Simulation summary

ordered Ga0.625Al0.375Bi (R3m) / PET-OMAD-S (machine-learned potential) / softest optical mode frequency at q = 0 (negative if unstable) 15.24 cm^-1
ordered Mg0.5Cd0.25Hg0.25Se (I-42m) / r2SCAN / softest optical mode frequency at q = 0 (negative if unstable) 37.22 cm^-1
CaIn2S4 (R3m) / PET-OMAD-S+D3(BJ) (machine-learned potential) / softest optical mode frequency at q = 0 (negative if unstable) 26.74 cm^-1
YCo2As2 (I4/mmm) / PET-OMat-S (machine-learned potential) / softest optical mode frequency at q = 0 (negative if unstable) 117.0 cm^-1
YAgSe2 (P-421m) / r2SCAN / softest optical mode frequency at q = 0 (negative if unstable) 37.09 cm^-1
C6H6BrN (P21/m), 3 GPa / r2SCAN+D3(BJ) / softest optical mode frequency at q = 0 (negative if unstable) 36.25 cm^-1
Ca3Ta2O3Se4 (P63) / SevenNet-l3i5 (machine-learned potential) / softest optical mode frequency at q = 0 (negative if unstable) -29.48 cm^-1
Hg2Zn3S2Te3 (R3m) / MACE-MPA-0 (machine-learned potential) / softest optical mode frequency at q = 0 (negative if unstable) 19.76 cm^-1
SrZnSi2O6 (R-3) / r2SCAN+D3(BJ)-ATM / softest optical mode frequency at q = 0 (negative if unstable) 97.45 cm^-1 / average electronic part of the relative permittivity 2.901 / polarization-averaged long-wavelength refractive index 1.703 / extraordinary minus ordinary refractive index -0.046
ordered AgCl0.5I0.5 (P3m1), +1.5% strain along [11-20], no Poisson relaxation / PBEsol / softest optical mode frequency at q = 0 (negative if unstable) 17.61 cm^-1
Ti3Mo5 (Pbam) / PET-MAD-S 1.6 (machine-learned potential) / softest optical mode frequency at q = 0 (negative if unstable) 58.68 cm^-1
Ti2Rh4NiPd (Cmmm) / PET-OMat-S (machine-learned potential) / softest optical mode frequency at q = 0 (negative if unstable) 108.6 cm^-1